{"compound": "hcp cadmium metal", "system": "(0001) in-plane biaxial strain of -3%", "method": "GGA-PBEsol", "remark": "doubtful: the k-mesh, or the interpolation on it, may be too coarse", "cell parameter along the c axis [Å]": 5.696, "density ρ [g cm⁻³]": 9.393, "distance from cadmium to the furthest atom in its first coordination sphere [Å]": 3.286, "perpendicular strain ε⊥ along the (0001) normal [%]": 1.201, "experiment": "unstrained Cd (distorted hexagonal, P63/mmc): density = 8.65 g/cm³; unstrained Cd (hexagonal, P63/mmc): a = 2.98, c = 5.62 Å"}
{"compound": "La2YScO6", "space_group": "#6", "method": "GGA-PBE", "remark": "doubtful", "cell parameter along the c axis [Å]": 6.833}